## L12 CrPd3 in Pm-3m, +1.6% biaxial strain in the (001) plane
PBEsol+DMFT results
largest local d moment surviving at long times in the paramagnet: 4.309 Bohr magnetons
largest instantaneous d-electron local moment: 4.402 Bohr magnetons

## MnAl$_{12}$ in Im$\bar{3}$, cubic, at 10 GPa
HSE06 results
calculated band-gap energy: 0.00 eV

## ZnInGeAs$_{3}$ in Cm, monoclinic, +3% biaxial strain in the (001) plane
v2-sregTM results
calculated band-gap energy: 0.00 eV

## ordered Hg$_{0.4}$Zn$_{0.6}$Se$_{0.4}$S$_{0.2}$Te$_{0.4}$ in P1, triclinic, P1 order with 54% unlike pairs
SevenNet-l3i5 (machine-learned potential) results
energy per atom referenced to the Cm-ordered phase with 46% unlike pairs: 1.144 meV per atom

## AuCuZn$_{2}$ in Pmmn, orthorhombic, -1.6% biaxial strain in the (001) plane
LDA results
density of states within about 0.2 eV of the Fermi energy: 0.295 states/eV per atom

## Cr3Si-type trimolybdenum silicide, -3% biaxial strain in the (001) plane
PBEsol results
calculated band-gap energy: 0.00 eV
experiment: unstrained Mo3Si (Pm-3n): band gap 0 eV (a metal, no gap)

## RbSbSeTe in R3m, rhombohedral, on the lattice of KSbSeTe
HSE06 results
remark: doubtful
harmonic mean of the directional hole effective masses: 0.576 m_0

## barium titanium selenide in P4mm, tetragonal
SOGGA results
density of states within about 0.2 eV of the Fermi energy: 0.322 states/eV per atom

## Ca2MnS3 in C2/m, at 6 GPa
vdW-DF results
net spin moment: 0.00 Bohr magnetons per atom

## Sc2HgCu2S5 in Cm
PBEsol results
conduction-band effective mass: 0.43 m_0

## InWN$_{3}$ in Pmc2$_{1}$, orthorhombic
HSE06 results
calculated smallest valence-to-conduction band gap at the same k-point: 1.984 eV
median of the optical transition energies: 4.809 eV

## ordered Pb$_{3}$Ge$_{1.5}$Si$_{2.5}$ in R3m, rhombohedral
mBEEF results
density of states within about 0.4 eV of the Fermi energy: 0.199 states/eV per atom

## LaGaN$_{2}$ in P3$_{1}$21, trigonal, -1.2% uniaxial strain along [0001]
r2SCAN results
cell volume per atom: 15.1 A^3/atom

## YLu$_{3}$Cu$_{4}$C$_{4}$ in Fmm2, orthorhombic
PBEsol results
cell volume per atom: 14.7 A^3/atom

## MnCo$_{2}$Ga$_{3}$ in P4/mmm, tetragonal
PBEsol+DMFT results
largest local d moment surviving at long times in the paramagnet: 2.380 Bohr magnetons
largest instantaneous d-electron local moment: 2.858 Bohr magnetons

## ordered Sc$_{0.5}$Al$_{0.25}$Ga$_{0.25}$N in Pm, monoclinic, at 5 GPa
PBEsol results
maximum distance from N to its first-shell neighbors: 2.205 Å
change in cell volume: -6.479 %